{"compound": "ordered GeSe0.5Te0.5", "space_group": "P4/mmm", "method": "WC", "remark": "doubtful: it includes the strain energy of another functional's geometry", "ΔHf [eV atom⁻¹]": -0.14}